gaseous Mn(OAc) (name: (acetato)manganese) was studied in ωB97M-V//ωB97X-D3(BJ) (remark: the quintet is spin-contaminated, so the true gap may differ much), where its E_elec(S=2) − E_elec(S=3) equals 0.35 eV.

gaseous CrCl⁻ (septet, anion of: chromium monochloride) was studied in PBE0-D3(BJ)//ωB97X-D3(BJ) (remark: the quintet is spin-contaminated, so the true gap may differ much; a ground state's spin is unsure), where its E_elec(S=2) − E_elec(S=3) equals 0.26 eV.

Within r²SCAN-D4//ωB97X-D3(BJ), gaseous Mn(OAc)2⁻ (septet, anion of: bis(acetato)manganese) (remark: a ground state's spin is unsure) is found to have an E_elec(S=2) − E_elec(S=3) of 0.25 eV.

gaseous MnMe (name: methylmanganese) was studied in ωB97M-V//ωB97X-D3(BJ) (remark: the quintet is spin-contaminated, so the true gap may differ much; a ground state's spin is unsure), where its E_elec(S=2) − E_elec(S=3) equals -0.18 eV.

Within PBE0-D3(BJ)//ωB97X-D3(BJ), gaseous CoF4⁺ (septet, cation of: cobalt tetrafluoride) (remark: the quintet is spin-contaminated, so the true gap may differ much; a ground state's spin is unsure) is found to have an E_elec(S=2) − E_elec(S=3) of 0.11 eV.

Within ωB97M-V//ωB97X-D3(BJ), gaseous MoBr⁻ (septet, anion of: molybdenum monobromide) (remark: the quintet is spin-contaminated, so the true gap may differ much) is found to have an E_elec(S=2) − E_elec(S=3) of 0.18 eV.

Within ωB97M-V//ωB97X-D3(BJ), gaseous Mn(iPr-amd) (name: (N,N'-diisopropylacetamidinato)manganese) (remark: the quintet is spin-contaminated, so the true gap may differ much) is found to have an E_elec(S=2) − E_elec(S=3) of 0.29 eV.

Within r²SCAN-D4//ωB97X-D3(BJ), gaseous Mn(allyl) (name: (allyl)manganese) (remark: the quintet is spin-contaminated, so the true gap may differ much) is found to have an E_elec(S=2) − E_elec(S=3) of 0.69 eV.

Within B2GP-PLYP-D3(BJ)//ωB97X-D3(BJ), gaseous MnCl (name: manganese monochloride) (remark: the quintet is spin-contaminated, so the true gap may differ much) is found to have an E_elec(S=2) − E_elec(S=3) of 0.51 eV.